First-principles data

We ran r²SCAN+rVV10 on an α-In2Se3-type monolayer of Al2S2Se (S-Al-Se-Al-S from the bottom) (uniform polarization reversal at fixed lattice, starting with the fourfold metal below and sixfold above, s is the path length over all atoms) (remark: not checked against measurements) and found that its vertical position of the middle anion relative to the mean of the two metal heights (positive up) at s = 2.02 Å is 0.06 Å and its vertical position of the middle anion relative to the mean of the two metal heights (positive up) at s = 2.32 Å is 0.00 Å.